formula	system	functional	remark	mean optical permittivity
monoclinic P21/c ZrO2 co-doped with Ga (12.5%) and Nb (12.5%) on the cation sublattice	zero pressure, one Zr24Ga4Nb4O64 SQS	r²SCAN+rVV10	not checked against measurements	4.99